Computed values

Crystal  Case  Theory  Result
Mo_Cu substitutional defect at the Σ5(210)[001] STGB in fcc Cu  GB coverage of one Mo atom per 0.14 nm², uniaxial strain along the GB normal at 0 K with no lateral strain, 30-site bicrystal supercell, shortest dimension 3.6 Å, 12 Å between GBs, zero strain at the solute-free bicrystal length, positive in tension  DFT (r2SCAN)  normal traction at 0% strain -4.4 GPa; normal traction at 3% strain 2.3 GPa; normal traction at 6% strain 7.8 GPa; normal traction at 9% strain 12.2 GPa; normal traction at 12% strain 15.3 GPa; normal traction at 15% strain 17.4 GPa
a perfect crystal of hcp Ru  pulled normal to (11-21) at 0 K with the lateral lattice held and no shear, in its smallest cell, which allows no slip, tension positive  DFT-PBEsol  normal traction at 18% strain 49.7 GPa; normal traction at 21% strain 50.0 GPa; normal traction at 21.75% strain 49.8 GPa; normal traction at 22.5% strain 49.6 GPa; normal traction at 24% strain 48.9 GPa; normal traction at 27% strain 47.1 GPa